DFT results

When an O atom (neighbours Zn at 1.96 Å (which has 4 O), Zn at 1.98 Å (4 O), In at 2.16 Å (5 O), In at 2.28 Å (6 O)) in amorphous oxide with a metal composition of In:Ga:Zn = 5:1:3 (defect-free, melt-quenched sample 3, broadened by 1 eV, energy scale aligned to the experimental peak of ZnO) is calculated with LAK with a full core hole on r2SCAN geometries (remark: not checked against measurements; a learned potential made the glass), the X-ray absorption cross-section σ at O K-edge peak 1 of 2 is 1.21 Mb and the O K-edge XANES peak height (absolute cross section, 2nd of 2 peaks) is 0.75 Mb.

When Ag at a Σ = 13 (510)[001] symmetric tilt GB in face-centred cubic Cu (1 solute atom per 0.98 nm²) is calculated with RPBE (remark: the same calculation in r2SCAN missed its lab check), the energy change on moving the solute from a substitutional site in bulk Cu to the most stable segregation site is -0.75 eV.

We ran RPBE on Co1 Si2 (space group Fm3̄m) (fluorite structure, uniaxial tension along [221], all other stress components relaxed) (remark: not checked against measurements; the structure may change to another form before the highest stress; the functionals may not fail in the same way) and found that its ε_eng at peak tensile stress is 27.5 %.

When the elementary step H₂* + F* → HF* + H* on TaSi₂(101̄2) with Si termination is calculated with r2SCAN+rVV10//rev-vdW-DF2 (remark: not checked against measurements), the reaction energy at infinite separation of the adsorbed species is 0.62 eV.

When the reaction Al(CH3)3F* → Al(CH3)2F* + CH3* on Al-terminated RuAl(100) is calculated with rev-vdW-DF2 (remark: the saddle has no imaginary mode on a rigid slab), the aluminum-carbon distance in the activated complex (bond being broken) is 2.57 Å, the Bader charge on the adsorbate in the transition state (net) is -1.15 e and the change in forward activation energy on including zero-point energy is 0.01 eV.

When the reaction SiF(CH3)3* → Si(CH3)3* + F* on Mo(110) is calculated with r2SCAN+rVV10//rev-vdW-DF2 (remark: the same calculation in rev-vdW-DF2 missed its lab check), the intrinsic activation energy of the surface step, from the adsorbed reactant is 0.58 eV and the apparent activation energy relative to the gas-phase reactant is -0.11 eV.

We ran rev-vdW-DF2//r2SCAN+rVV10 on the reaction Ga(CH3)3(g) → Ga(CH3)2* + CH3* (dissociative adsorption) at two bonded surface atoms (bare Ge and bare Ge) on Ge(110) with H termination away from the reaction site (1.36 nm² surface cell) (remark: not checked against measurements) and found that its adsorption energy before reaction, E(adsorbed) − E(separated) is -0.51 eV and its product energy referenced to the separated reactants is -1.70 eV.

We ran HISS on Rh on Ga's site in wurtzite GaN (space group P63mc) (net spin 0 μB at charge +2 and 1 μB at charge +1) (remark: such barriers missed their lab check, and real ones can be far lower) and found that its Marcus-theory energy barrier to electron capture, initial charge +2 is 2.04 eV, its classical hole trapping barrier from configuration-coordinate potential energy curves, defect charge +1 before capture is 0.05 eV and its Marcus barrier for hole capture in charge state +1 is 0.03 eV.